Calculated properties

At the r2SCAN meta-GGA level, ScCoSi2 (scandium cobalt silicide) in Pnma shows a net spin moment of 0.00 μ_B/atom.
According to DFT (PBE), CeTa2B6 in Immm has a net spin moment of 0.00 μ_B/atom.
At the r2SCAN meta-GGA level, Li7Sc3Zr3S13 (lithium scandium zirconium sulfide) in P3m1 shows a net spin moment of 0.00 μ_B/atom.
According to r2SCAN+rVV10, half-Heusler YPdBi in F-43m has a net spin moment of 0.00 μ_B/atom.
According to DFT (PBE), IrPS in P213 has a net spin moment of 0.00 μ_B/atom.
At the r2SCAN meta-GGA level, Ag2RaSnS4 (silver radium tin sulfide) in I-42m shows a net spin moment of 0.00 μ_B/atom.
At the r2SCAN+U level, Ag3Cr2F12 in C2/m shows a net spin moment of 0.18 μ_B/atom.
At the r2SCAN+rVV10 level, Na4SiS4 in P-421c shows a net spin moment of 0.00 μ_B/atom.
At the r2SCAN meta-GGA level, K2TiS3 (potassium titanium sulfide) in C2/c shows a net spin moment of 0.00 μ_B/atom.
At the r2SCAN+rVV10 level, NdP3O9·3H2O in P-6 (remark: 4f moments left out) shows a net spin moment of 0.00 μ_B/atom.
At the r2SCAN meta-GGA level, W2RuB2 (tungsten ruthenium boride) in Cmmm shows a net spin moment of 0.00 μ_B/atom.
According to r2SCAN meta-GGA, LaNb3O6 (lanthanum niobium oxide) in Cm has a net spin moment of 0.00 μ_B/atom.